Calculated properties

| formula | space group | case | theory | mean distance from Si to 4 O neighbours (for the defect's Si) [Å] |
|---|---|---|---|---|
| ordered Hf0.5Zr0.5O2 | #7 | (Si_Hf–Ta_Hf) defect complex, polar orthorhombic phase, Hf and Zr in alternate (001) planes, charge +1, C1 symmetry | HSE06 at r2SCAN's lattice | 1.662 |